Computed values

At the DFT (r2SCAN) level, chalcopyrite BeCN$_{2}$ shows a density of 3.34 g/cm³ and a cohesive energy of 5.71 eV/atom. According to DFT (r2SCAN), chalcopyrite LiGaTe2 (space group I-42d) has an electronic permittivity by r2SCAN of 6.63. At the DFT (PBEsol) level, IrHfSi (space group P$\bar{6}$2m, no. 189) shows a magnetic moment of 0.0 μB per atom. According to G0W0 from r²SCAN (without spin-orbit coupling, for such light atoms), K2LiAlH6 (space group Fm-3m) has a computed least direct gap by G0W0 with spin-orbit coupling of 5.67 eV and a computed excess of the least direct gap over the band gap by G0W0 with spin-orbit coupling of 0.51 eV. According to r²SCAN with spin-orbit coupling, Bi$_{2}$Po$_{2}$Te (space group R$\bar{3}$m, no. 166) has a band gap by r2SCAN with spin-orbit coupling of 0.00 eV and a topological band gap by r2SCAN of 0.00 eV. At the DFT (r2SCAN) level, ZrHfO$_{2}$Se$_{2}$ (space group R3m, no. 160) shows a volume of 19 Å³ per atom. According to AMSET (r²SCAN's bands fitted to HSE06's, with spin-orbit coupling), PtSr$_{2}$H$_{4}$ (space group I4/mmm, no. 139) (temperature: 600, bands: hse06, carriers: electrons, doping: 20) has a share of polar phonons in the pure crystal's scattering of electrons at 600 K of 95 % and a Seebeck coefficient with 10²⁰ electrons per cm³ at 600 K by AMSET of -298 μV/K. According to hybrid DFT (HSE06), SrZnGe2O6 (space group Cm) has a computed least direct gap of 4.99 eV and a density of 5.12 g/cm³. According to r²SCAN+rVV10, Re$_{3}$B$_{2}$ (space group P$\bar{3}$m1, no. 164) has a density of 17.03 g/cm³, an energy above competing phases of 125 meV/atom, a cohesive energy of 7.51 eV/atom and a states at Fermi level of 0.44 per eV per atom. According to r²SCAN+rVV10, Rb$_{3}$SbTe$_{4}$ (space group I$\bar{4}$3m, no. 217) has a computed band gap of 0.8 eV. According to DFT (r2SCAN), 2H-strontium nickelate (remark: without LO-TO splitting) has a highest zone-center phonon of 680 cm⁻¹. At the DFT (r2SCAN) level, Al$_{2}$Ga (space group I4/mmm, no. 139) shows a mean ε2 of the transitions between bands from 800 to 2500 nm of 64.0, a mean absorption of a small sphere in water from 700 to 1350 nm of 0.9 μm² per μm³ and a mean absorption of a small sphere in water from 400 to 700 nm of 2.1 μm² per μm³. According to r²SCAN+rVV10, Mo$_{2}$BaAs$_{2}$ (space group R$\bar{3}$, no. 148) has a magnetic moment of 0.0 μB per atom. At the r²SCAN+rVV10 level, SrNF (space group C2/m, no. 12) shows a magnetic moment of 0.0 μB per atom. At the r²SCAN, from the Fermi surface level, Al$_{3}$Pt$_{5}$ (space group Pbam, no. 55) shows a mean plasma frequency of 3.65 eV. At the DFT (r2SCAN) level, GaMg$_{2}$Li (space group Fm$\bar{3}$m, no. 225) shows a magnetic moment of 0.0 μB per atom.